formula	space group	case	functional	computed VBM–CBM gap [eV]	measured
GaSiCN	P3m1, no. 156	same cell size and shape as AlSiCN	DFT (LDA)	3.14	-
Sc2BiLaO6	R3, no. 146	same cell size and shape as LaBiAl2O6	DFT-HSE06	3.70	-
Cd3BeSe4	I-42m, no. 121	-	evGW@r²SCAN	2.29	-
CdPb4S3Se2	I4mm, no. 107	-	DFT-HSE06	0.76	-
PdVTi2	P4_2/mmc, no. 131	-	DFT-HSE06	0.00	-
ScYSi2O7	C2, no. 5	-	GW (G0W0 from PBE)	7.68	-
Ga2NSb	Pmc2_1, no. 26	-2.4% [100] uniaxial strain	DFT-HSE06	0.00	-
CsCl-type MnNi	-	+1.6% [110] uniaxial strain	HSEsol	0.00	unstrained MnNi (L1_0, P4/mmm): band gap = 0 eV (a metal, no gap)
Rb4HClBr2	P2/m	on the lattice of K4HClBr2	DFT (LDA)	3.57	-
NiRuTaW	Pmmm, no. 47	-	optPBE-vdW	0.00	-
PdTi2Te3Se3	R3, no. 146	-	evGW@r²SCAN	0.46	-
GeSi2	P-3m1, no. 164	under an applied pressure of 1.5 GPa	B3PW91	1.57	-
HfV2Rh9	P-3m1	+1.6% biaxial strain in the (0001) plane	r²SCAN-L	0.00	-
ThCaRb2O4	P2/m, no. 10	-	DFT-r2SCAN	3.65	-
SnInLaY	F-43m, no. 216	same cell size and shape as CaLaInSn	DFT-HSE06	0.00	-
GaTi4Ge	P4/mmm, no. 123	same cell size and shape as V4GaGe	DFT-PBEsol	0.00	-
PtZrHfN	P-6m2, no. 187	-	LDA+SOC	0.00	-
Zn3Mg3S4Se2	P4mm, no. 99	same cell size and shape as Mg3Cd3S4Se2	DFT-r2SCAN	0.72	-
GeSn2S3Se3	R3, no. 146	-	DFT (LDA)	0.50	-
AgBiOTe	Cmme	at 1.5 GPa	DFT-PBEsol	0.22	-
Cu4TiAgPt4	Pmmm, no. 47	under an applied pressure of 10 GPa	DFT-HSE06	0.00	-
Zn6SeTe5	P-4m2, no. 115	-	DFT-HSE06	2.20	-
BaCsSb	P4/nmm, no. 129	-	DFT-HSE06	1.55	-
La2NiZnSi2	Pmm2	on the lattice of Y2NiZnSi2	DFT-PBEsol	0.00	-